Simulation summary

Task: estimate the HSE06 ΔSCF on r²SCAN+rVV10 geometries result for a C atom (in C7H9O2Si; bonded to H and 2 C; one of 5 alike) of the adsorbed product of the step O-SiPh(OMe)2* + H2O → O-SiPh(OH)(OMe)* + MeOH (earlier: SiPh(OMe)3 binds at O-H and loses OMe as MeOH) on α-cristobalite SiO2(101) with 4.9 single silanols per nm² (coverage 0.61 per nm²) (remark: not checked against measurements; the product may have lower forms).
Answer: core-level C 1s binding-energy shift (relative to C bonded to H and 2 C in gaseous SiPh(OMe)3, a mean over 2 such atoms) 0.11 eV